Calculated properties

amorphous InGaZnO4 of low density (4.75 g/cm³), H atom (neighbours In at 1.78 Å (which has 4 O), Zn at 1.81 Å (3 O); nearest O at 2.40 and 2.72 Å) at an O vacancy holding one H (charge +1; as H on metal; the missing O was bonded to 1 In, 1 Ga and 1 Zn; nearest metals Zn at 1.8 Å, Ga at 2.2 Å, In at 2.2 Å, Ga at 3.2 Å and Zn at 3.7 Å)
functional: LAK on r2SCAN geometries
remark: such values missed their lab check, which had only other elements; a learned potential made the glass
electric quadrupole coupling constant C_Q of the ²H nucleus: 0.049 MHz
asymmetry parameter η of the electric field gradient tensor: 0.64

amorphous oxide with a metal composition of In:Ga:Zn = 1:1:2, H atom (neighbours Zn at 1.67 Å (which has 3 O), Zn at 1.86 Å (5 O), In at 2.15 Å (4 O); nearest O at 2.46 and 2.50 Å) at interstitial H (charge -1; as H on metal; nearest metals Zn at 1.7 Å, Zn at 1.9 Å, In at 2.2 Å, Zn at 2.7 Å and Ga at 3.5 Å)
functional: LAK on r2SCAN geometries
remark: such values missed their lab check, which had only other elements; a learned potential made the glass; usually not the lowest form at this charge
electric quadrupole coupling constant C_Q of the ²H nucleus: 0.044 MHz
asymmetry parameter η of the electric field gradient tensor: 0.44

amorphous In-Ga-Zn oxide (In:Ga:Zn = 1:1:4), H atom (of a hydroxyl; nearest O at 0.987 and 1.90 Å; its O has Zn at 2.05 Å (which has 4 O), Zn at 2.05 Å (4 O), Zn at 2.15 Å (4 O)) at interstitial H (charge +1; as a hydroxyl; nearest metals Zn at 2.5 Å, Zn at 2.5 Å, Zn at 2.6 Å, Zn at 2.7 Å and Ga at 3.2 Å)
functional: DFT (r2SCAN)
remark: such values missed their lab check, which had only other elements; a learned potential made the glass
electric quadrupole coupling constant C_Q of the ²H nucleus: 0.232 MHz
asymmetry parameter η of the electric field gradient tensor: 0.02

amorphous In$_2$O$_3$, H atom (neighbours In at 1.80 Å (which has 4 O), In at 2.25 Å (5 O); nearest O at 2.59 and 2.62 Å) at an O vacancy holding two H (charge +2; as one H on metal and a hydroxyl; the missing O was bonded to 4 In; nearest metals In at 2.0 Å, In at 2.3 Å, In at 2.4 Å, In at 3.0 Å and In at 3.7 Å)
functional: DFT (r2SCAN)
remark: such values missed their lab check, which had only other elements; a learned potential made the glass
electric quadrupole coupling constant C_Q of the ²H nucleus: 0.042 MHz
asymmetry parameter η of the electric field gradient tensor: 0.29

amorphous oxide with a metal composition of In:Ga:Zn = 3:1:1, H atom (neighbours In at 1.80 Å (which has 5 O), In at 2.02 Å (4 O); nearest O at 2.56 and 2.85 Å) at an O vacancy holding one H (charge -1; as H on metal; the missing O was bonded to 3 In; nearest metals In at 1.8 Å, In at 1.9 Å, In at 2.1 Å, Ga at 3.5 Å and In at 3.7 Å)
functional: DFT (r2SCAN)
remark: such values missed their lab check, which had only other elements; a learned potential made the glass; it may ionize in a larger cell; metals trap two of the electrons, and in HSE06 such forms are almost never as stable as charge +1
electric quadrupole coupling constant C_Q of the ²H nucleus: 0.060 MHz
asymmetry parameter η of the electric field gradient tensor: 0.19

indium zinc oxide (amorphous, 1 In per 1 Zn), H atom (neighbours In at 1.80 Å (which has 4 O); nearest O at 2.47 and 2.69 Å) at interstitial H (charge -1; as H on metal; nearest metals In at 1.8 Å, Zn at 2.3 Å, Zn at 2.7 Å, Zn at 2.9 Å and Zn at 3.0 Å)
functional: LAK on r2SCAN geometries
remark: such values missed their lab check, which had only other elements; a learned potential made the glass; usually not the lowest form at this charge; includes a lasting rearrangement of the glass
electric quadrupole coupling constant C_Q of the ²H nucleus: 0.052 MHz
asymmetry parameter η of the electric field gradient tensor: 0.01

gallium zinc oxide (amorphous, 2 Ga per 1 Zn), H atom (neighbours Ga at 1.57 Å (which has 3 O); nearest O at 2.65 and 2.75 Å) at an O vacancy holding two H (charge 0; as two H on metals; the missing O was bonded to 3 Ga; nearest metals Ga at 1.6 Å, Ga at 2.2 Å, Ga at 3.1 Å, Zn at 3.2 Å and Ga at 3.3 Å)
functional: LAK on r2SCAN geometries
remark: such values missed their lab check, which had only other elements; a learned potential made the glass
electric quadrupole coupling constant C_Q of the ²H nucleus: 0.074 MHz
asymmetry parameter η of the electric field gradient tensor: 0.09

amorphous In-Ga-Zn oxide (In:Ga:Zn = 1:3:2), H atom (neighbours Zn at 1.64 Å (which has 3 O), Zn at 1.71 Å (2 O); nearest O at 2.62 and 2.63 Å) at an O vacancy holding one H (charge -1; as H on metal; the missing O was bonded to 1 In, 1 Ga and 1 Zn; nearest metals Zn at 1.5 Å, Ga at 1.6 Å, In at 2.4 Å, Ga at 3.1 Å and Zn at 3.3 Å)
functional: LAK on r2SCAN geometries
remark: such values missed their lab check, which had only other elements; a learned potential made the glass; the structure isn't a minimum in HSE06; metals trap two of the electrons, and in HSE06 such forms are almost never as stable as charge +1
electric quadrupole coupling constant C_Q of the ²H nucleus: 0.090 MHz
asymmetry parameter η of the electric field gradient tensor: 0.07

amorphous oxide with a metal composition of In:Ga:Zn = 3:1:2, H atom (neighbours In at 1.78 Å (which has 5 O), In at 1.96 Å (5 O); nearest O at 2.35 and 2.43 Å) at interstitial H (charge -1; as H on metal; nearest metals In at 1.8 Å, In at 2.0 Å, In at 2.8 Å, In at 3.0 Å and In at 3.4 Å)
functional: HSE06 on r2SCAN geometries
remark: such values missed their lab check, which had only other elements; a learned potential made the glass; usually not the lowest form at this charge; includes a lasting rearrangement of the glass
electric quadrupole coupling constant C_Q of the ²H nucleus: 0.074 MHz
asymmetry parameter η of the electric field gradient tensor: 0.18

amorphous In-Ga-Zn oxide (In:Ga:Zn = 4:2:3), H atom (of a hydroxyl; nearest O at 0.970 and 2.21 Å; its O has Zn at 2.01 Å (which has 4 O), Zn at 2.26 Å (5 O), In at 2.32 Å (6 O)) at interstitial H (charge -1; as a hydroxyl; nearest metals Zn at 2.3 Å, Zn at 2.5 Å, Zn at 2.7 Å, In at 2.7 Å and In at 2.8 Å)
functional: LAK on r2SCAN geometries
remark: such values missed their lab check, which had only other elements; a learned potential made the glass; it may ionize in a larger cell; metals trap two of the electrons, and in HSE06 such forms are almost never as stable as charge +1
electric quadrupole coupling constant C_Q of the ²H nucleus: 0.291 MHz
asymmetry parameter η of the electric field gradient tensor: 0.08

amorphous oxide with a metal composition of In:Ga:Zn = 2:1:1, H atom (of a hydroxyl; nearest O at 0.977 and 2.00 Å; its O has In at 2.18 Å (which has 5 O), In at 2.28 Å (6 O), In at 2.38 Å (5 O)) at interstitial H (charge +1; as a hydroxyl; nearest metals In at 2.6 Å, Ga at 2.6 Å, In at 2.7 Å, Ga at 2.8 Å and In at 2.8 Å)
functional: HSE06 on r2SCAN geometries
remark: such values missed their lab check, which had only other elements; a learned potential made the glass
electric quadrupole coupling constant C_Q of the ²H nucleus: 0.263 MHz
asymmetry parameter η of the electric field gradient tensor: 0.04

amorphous oxide with a metal composition of In:Ga:Zn = 1:2:1, H atom (neighbours In at 1.88 Å (which has 4 O), In at 2.08 Å (5 O); nearest O at 2.77 and 2.81 Å) at an O vacancy holding one H (charge +1; as H on metal; the missing O was bonded to 2 In and 1 Ga; nearest metals In at 2.0 Å, In at 2.1 Å, Ga at 3.0 Å, In at 3.3 Å and Zn at 3.3 Å)
functional: HSE06 on r2SCAN geometries
remark: such values missed their lab check, which had only other elements; a learned potential made the glass
electric quadrupole coupling constant C_Q of the ²H nucleus: 0.061 MHz
asymmetry parameter η of the electric field gradient tensor: 0.08

amorphous Ga$_2$O$_3$, H atom (neighbours Ga at 1.56 Å (which has 3 O), Ga at 1.92 Å (4 O); nearest O at 2.20 and 2.56 Å) at an O vacancy holding two H (charge +2; as one H on metal and a hydroxyl; the missing O was bonded to 4 Ga; nearest metals Ga at 1.8 Å, Ga at 2.1 Å, Ga at 2.2 Å, Ga at 2.4 Å and Ga at 3.3 Å)
functional: HSE06 on r2SCAN geometries
remark: such values missed their lab check, which had only other elements; a learned potential made the glass
electric quadrupole coupling constant C_Q of the ²H nucleus: 0.084 MHz
asymmetry parameter η of the electric field gradient tensor: 0.34

amorphous oxide with a metal composition of In:Ga:Zn = 4:1:1, H atom (neighbours Zn at 1.73 Å (which has 4 O), Ga at 1.74 Å (4 O); nearest O at 2.52 and 2.57 Å) at an O vacancy holding one H (charge -1; as H on metal; the missing O was bonded to 2 In, 1 Ga and 1 Zn; nearest metals Zn at 1.8 Å, In at 1.8 Å, Zn at 2.5 Å, In at 2.7 Å and In at 3.5 Å)
functional: DFT (r2SCAN)
remark: such values missed their lab check, which had only other elements; a learned potential made the glass; it may ionize in a larger cell; metals trap two of the electrons, and in HSE06 such forms are almost never as stable as charge +1
electric quadrupole coupling constant C_Q of the ²H nucleus: 0.051 MHz
asymmetry parameter η of the electric field gradient tensor: 0.32

amorphous oxide with a metal composition of In:Ga:Zn = 5:1:6, H atom (neighbours Ga at 1.61 Å (which has 3 O), Zn at 1.72 Å (3 O); nearest O at 2.68 and 2.80 Å) at an O vacancy holding two H (charge 0; as two H on metals; the missing O was bonded to 1 In, 1 Ga and 1 Zn; nearest metals Zn at 1.9 Å, Ga at 1.9 Å, In at 2.3 Å, Zn at 3.4 Å and Zn at 3.5 Å)
functional: DFT (r2SCAN)
remark: such values missed their lab check, which had only other elements; a learned potential made the glass
electric quadrupole coupling constant C_Q of the ²H nucleus: 0.084 MHz
asymmetry parameter η of the electric field gradient tensor: 0.19

indium zinc oxide (amorphous, 1 In per 3 Zn), H atom (neighbours Zn at 1.67 Å (which has 3 O), Zn at 1.68 Å (3 O); nearest O at 2.88 and 3.03 Å) at an O vacancy holding one H (charge +1; as H on metal; the missing O was bonded to 1 In and 3 Zn; nearest metals Zn at 1.9 Å, Zn at 1.9 Å, Zn at 2.5 Å, In at 2.7 Å and In at 3.3 Å)
functional: DFT (r2SCAN)
remark: such values missed their lab check, which had only other elements; a learned potential made the glass; the structure isn't a minimum in HSE06
electric quadrupole coupling constant C_Q of the ²H nucleus: 0.053 MHz
asymmetry parameter η of the electric field gradient tensor: 0.63

indium gallium oxide (amorphous, 2 In per 1 Ga), H atom (of a hydroxyl; nearest O at 0.966 and 2.09 Å; its O has In at 2.10 Å (which has 6 O), In at 2.17 Å (5 O)) at interstitial H (charge -1; as a hydroxyl; nearest metals In at 2.4 Å, In at 2.5 Å, In at 2.6 Å, Ga at 2.8 Å and In at 3.1 Å)
functional: DFT (r2SCAN)
remark: such values missed their lab check, which had only other elements; a learned potential made the glass; the structure isn't a minimum in HSE06; it may ionize in a larger cell; metals trap two of the electrons, and in HSE06 such forms are almost never as stable as charge +1
electric quadrupole coupling constant C_Q of the ²H nucleus: 0.296 MHz
asymmetry parameter η of the electric field gradient tensor: 0.07